PBEsol run on AlNbO4 (aluminum orthoniobate) (space group C2/c, #15), (110)-oriented surface, t_film = 8.6 Å finished: ionization energy = 6.32 eV
HISS run on PdNiF6 (palladium nickel fluoride) (space group R-3, #148), (11-20)-oriented surface, t_film = 12.3 Å finished: ionization energy = 10.94 eV
r2SCAN run on Mg2TaN3 (magnesium tantalum nitride), film with its surfaces parallel to the (100) planes, ~10 Å thick ({11-20} of the parent hexagonal lattice), outermost Mg replaced by Ca finished: ionization energy = 3.01 eV
r2SCAN+rVV10 run on orthorhombic LuFeO3 (space group Pnma), (100) surface, 11.0 Å film finished: ionization energy = 4.92 eV
PBEsol run on Ag2AlF5 (silver aluminum fluoride) (space group Immm, #71), (100)-oriented surface, t_film = 9.2 Å finished: ionization energy = 6.11 eV
r2SCAN run on BiMnO3 (space group Pnma), (100) surface, 11.2 Å film finished: ionization energy = 5.07 eV
PBEsol run on YScCSe (space group R3m), (11-20) surface, 8.9 Å film finished: ionization energy = 3.70 eV
vdW-DF-cx run on BaMgY2O5 (barium magnesium yttrium oxide) (space group Immm, #71), (100)-oriented surface, t_film = 3.8 Å finished: ionization energy = 4.07 eV
LDA run on W2S3Te (space group C2/m, #12), 2D form, 1-layer-thick film (remark: doubtful) finished: ionization energy = 5.92 eV
r2SCAN run on Ge2Si3(110) surface (space group C2/c, #15), 9.3 Å layer with hydrogen surface passivation finished: ionization energy = 4.89 eV
HSE06 run on PbSnSe2 (lead tin selenide) (space group Cmmm, #65), (001)-oriented surface, t_film = 15.1 Å finished: ionization energy = 4.26 eV
HISS run on chalcopyrite CdSiSb2(110) surface, t_film = 6.7 Å finished: ionization energy = 5.32 eV
LDA run on Na2PdCl6 (disodium hexachloropalladate) (space group R-3, #148), 2D form, 3-layer-thick film finished: ionization energy = 7.86 eV
HSE06 run on Hg3STe2 (space group I-4m2), (100) surface, 8.9 Å film finished: ionization energy = 5.47 eV
LAK run on RbNaSe (rubidium sodium selenide) (space group P4/nmm, #129), (100)-oriented surface, t_film = 12.0 Å finished: ionization energy = 3.99 eV
PBEsol run on Cs2Rb2HgBi2 intermetallic (space group R-3m, #166), (11-20)-oriented surface, t_film = 15.9 Å finished: ionization energy = 2.81 eV
PBEsol run on TiGeO4(100) surface (space group C2/m, #12), t_film = 9.3 Å finished: ionization energy = 6.21 eV
HSE06 run on B4P3As(11-20) surface (space group P3m1, #156), t_film = 4.8 Å finished: ionization energy = 6.22 eV
HSE06+D3 run on Sr2CaI6 (strontium calcium iodide) (space group C2/m, #12), 2D form, 1-layer-thick film finished: ionization energy = 7.55 eV
LDA run on HfW2O8 (space group P-3m1), sheet, 3 layers finished: ionization energy = 8.94 eV
PBEsol run on Sn4GeSe5(110) surface (space group I4, #79), t_film = 13.1 Å finished: ionization energy = 4.31 eV
rVV10 run on Mo2SSe2Te (space group Cm), sheet, 1 layer (remark: doubtful) finished: ionization energy = 5.07 eV
r2SCAN+D3(BJ)-ATM run on Ga2BP3 (space group P3m1), (11-20) surface, 3.6 Å film finished: ionization energy = 5.92 eV
r2SCAN run on CsLuTe2 (space group P63/mmc), (11-20) surface, 8.8 Å film finished: ionization energy = 4.40 eV